* Ir (iridium) (Fm-3m), Mn_Ir + C_i defect complex, separated by 2.05 Å, 4 host atoms adjacent to both, 5 Ir around C, 108-site supercell: r²SCAN relaxation volume change ΔV_rel on pairing -0.7 Å^3, maximum host-atom displacement 0.10 Å, QTAIM atomic charge q(Mn) 1.01 e, d_min(Mn-Ir) 2.65 Å, distance of the manganese atom from its nominal lattice position 0.11 Å, QTAIM atomic charge q(C) -0.71 e
* MoN (molybdenum mononitride) (Pnma), Re impurity, element-rich limits at μ_i = μ_i(pure element) or where a vacancy formation energy reaches zero, other compounds neglected: RPBE on r2SCAN geometries (remark: the same calculation in r2SCAN missed its lab check; the perfect host can distort, which makes this less sure; this route is in doubt) equilibrium activation energy for diffusion by the Mo vacancy mechanism, relative to its most stable site (Mo-rich limit) 3.03 eV, equilibrium activation energy Q for diffusion via Mo vacancies in the N-rich limit, measured from its lowest-energy site 2.59 eV
* hexacoordinate site on the (100) face of ScF3, ligand transfer F* + Hacac → acac* + HF, which hands acac to a top Sc atom (originally bonded to 6 F), 1.62 nm² surface cell: ωB97M-V//r2SCAN+rVV10 (remark: not checked against measurements) ΔE of the deepest bound state found vs. the separated reactants -2.26 eV, energy change from the most tightly bound state found to the separated products 1.28 eV
* indium-doped ZnSe (F-43m) with a dopant concentration of 6.9×10²⁰ atoms/cm³ (3.12% of the zinc replaced), periodic dopants in the neutral charge state, lattice vectors of the r2SCAN-relaxed undoped host, spin-orbit effects omitted: r²SCAN (remark: not checked against measurements; its carriers are neither clearly free nor bound) doping-induced valence band edge shift (aligned at the host cores) -0.011 eV, valence-band-edge spectral weight after doping 99 %, In share of the VB edge 0.4 %, difference in valence band edge energy between spin channels (minority minus majority) 0.008 eV
* Pd on Ru's site in amorphous Ru72B28, mean over sites: r²SCAN (remark: not checked against measurements; a learned potential made the glass; some hops differ from the host atom's; sites were chosen for an easy hop of the host's atom) binding energy to a neighboring Ru vacancy (positive = attractive) 0.37 eV
* an O vacancy with added N near the interface of amorphous SiO2 on β-Ga2O3(-201), 1.0 Å into the β-Ga2O3 from interface 1: HSE06 (remark: one site in one model) net spin polarization N↑ − N↓ in charge state +2 1 μ_B, shortest bond length of the N atom, to O, charge state +2 1.319 Å, intrinsic atomic orbital charge, N atom, q = +2 -0.29 e, largest local magnetic moment by Hirshfeld analysis, on N, charge state +2 0.53 μ_B
* ferroelectric LiNbO3 (R3c), interstitial Pt: HSE06 (remark: a lower state may be missing; a charge may not be stable; a further charge may be stable; the carriers may be the host's own; the guest may have taken a host atom's site; this method missed its lab check) most positive stable charge 6 e
* reaction PH* → H* + P* on Al/Cu-terminated θ-CuAl2(101): harmonic transition-state theory on optB88-vdW//rev-vdW-DF2 (remark: the same calculation in rev-vdW-DF2 missed its lab check on barriers) log10(k_1/s⁻¹), forward step, T = 200 °C 7.3, log10(k_1/s⁻¹), forward step, T = 300 °C 8.3, log10(k_1/s⁻¹), forward step, T = 400 °C 9.0, log10 of the reverse rate coefficient in s⁻¹ per surface site at 300 °C, for unit coverages of the reacting species 6.3